When AgSiF₆ (P-1, No. 2) is calculated with r²SCAN, the energy of formation is -2.61 eV per atom.
When Bi₂ZnZrO₆ (P2₁, No. 4) is calculated with r²SCAN+rVV10, the energy of formation is -2.07 eV per atom.
When LiFeN (Pmn2₁, No. 31) is calculated with DFT-LDA, the energy of formation is -0.61 eV per atom.
We ran r²SCAN+rVV10 on ScPtGe₃As₉ (Pm, No. 6) and found that its energy of formation is -0.27 eV per atom.